Simulation summary

P63mc 4H-SiC with 0.781% substitution of Si by Sb (3.8×10²⁰ cm⁻³), periodic array of neutral dopants, site beside 4 C (hexagonal), at the undoped r2SCAN lattice, site symmetry 3m, no spin-orbit coupling by r2SCAN (remark: the same calculation in HSE06 missed its lab check; another form is close in energy, and other methods may prefer it) -> calculated E<sub>g</sub>(charged) − E<sub>g</sub>(neutral) for the undoped host with as many extra electrons in jellium -0.003 eV, m*<sub>opt</sub> (undoped host + jellium, same electron concentration) 0.407 m_0, unscreened free-carrier plasma energy of the undoped crystal with as many electrons and a uniform neutralising background 1.13 eV
theta-Al2O3 [C2/m], Ga on Al's site, in its lowest form at each charge by DD-r²SCAN (remark: not checked against measurements) -> lowest principal value of the force dipole tensor at defect charge q = 0 (positive when it dilates the crystal) 2.9 eV, median of the three elastic dipole tensor eigenvalues for the defect with charge 0 (positive when the crystal tends to expand) 3.0 eV, largest principal value of the elastic dipole tensor in charge state 0 (positive for lattice expansion) 3.5 eV
Cu substituting for Ni at the Σ5 (310)[001] symmetric tilt grain boundary in CsCl-type NiAl, one solute atom per 0.78 nm² by PBEsol (remark: not checked against measurements) -> change in ideal work of separation per segregant atom, Rice-Wang thermodynamic model, segregant at its most favourable site on either fracture surface (negative if embrittling) -0.50 eV
ZnEt2 adsorbed on amorphous InGaZnO4 with 6.9 OH per nm², coverage 0.43 per nm², intact by RPBE-D3//r²SCAN+rVV10 (remark: not checked against measurements; one small patch, and a learned potential made the glass; the surface is metastable, as it has a lower form) -> E<sub>ads</sub> (negative for stable adsorption) -1.01 eV
Si<sub>3</sub>W<sub>5</sub> [I4/mcm], silicon vacancy (V<sub>Si</sub>), site of multiplicity 8 and symmetry m.2m by PBEsol + dilute-defect thermodynamics with r²SCAN vibrations (remark: the same calculation in r2SCAN missed its lab check on diffusion in compounds) -> log10 c<sub>eq</sub> (per lattice site) at 400 °C, stoichiometric composition -13.7, log10 c<sub>eq</sub> (per lattice site) at 400 °C, Si-rich by 0.2 at.% -17.4, log10 c<sub>eq</sub> (per lattice site) at 400 °C, W-rich by 0.2 at.% -11.9
Sn_ad on free-standing ML 2H-MoSe<sub>2</sub> by r²SCAN+rVV10 (remark: such values missed their lab check) -> E(+2/+1) - E<sub>VBM</sub> -0.16 eV, E<sub>CBM</sub> - E(+2/+1) 1.73 eV, ε(+2/+1) − E<sub>vac</sub> -5.74 eV, E(+1/0) - E<sub>VBM</sub> 0.71 eV, E<sub>CBM</sub> - E(+1/0) 0.86 eV, ε(+1/0) − E<sub>vac</sub> -4.87 eV
α-cristobalite SiO<sub>2</sub>(101) surface with 4.9 single silanol groups per nm², C atom (in C2H8NSi; bonded to 2 H, N and C) of the adsorbed product of the step O-SiH2(NEt2)* → O-SiH2(NHEt)* + CH2=CH2 (earlier: SiH2(NEt2)2 binds at O-H and loses NEt2 as HNEt2), coverage 0.61 per nm² by r²SCAN on r²SCAN+rVV10 geometries (remark: the product may have lower forms) -> Bader effective charge of carbon in the ground state 0.35 e, q<sub>Bader</sub>(C) with the core hole (hole charge included) -0.71 e, extra electrons in the adsorbate's Bader volumes with the core hole relative to the ground state (overestimate of charge transfer) 0.09
decomposition of surface-bound CH<sub>3</sub>CH to surface-bound CH<sub>3</sub> and CH on silicon-terminated C54-TiSi<sub>2</sub>(111) by optB88-vdW//rev-vdW-DF2 (remark: not checked against measurements) -> ΔE<sub>r</sub> (each adsorbed species calculated separately) -0.07 eV